| formula | case | theory | spontaneous polarization (half the charge switched along c) [μC/cm²] |
|---|---|---|---|
| wurtzite AlN with 8.33% Y on the cation sublattice | (0001) film at -1% biaxial strain, one quasi-random Al44Y4N48 cell, uniform polarization reversal through the layered hexagonal structure | DFT (PBEsol) | 131.0 |